Computed values

optB86b-vdW gives Bi2SbTe4 (space group Imma) a calculated band gap of 0.00 eV.
DFT-LDA gives Ga2Zr3 (space group P4/mbm) a density of states within about 0.2 eV of the Fermi level of 1.023 states/eV per atom.